Mg3CdO4 (Pm-3m)
functional: r2SCAN
remark: doubtful: it includes the strain energy of another functional's geometry
energy of mixing from CdO and MgO in the Fm-3m structure: 152.1 meV/atom

MgCd3O4 (Pm-3m)
functional: r2SCAN
remark: doubtful: it includes the strain energy of another functional's geometry
energy of mixing from CdO and MgO in the Fm-3m structure: 106.3 meV/atom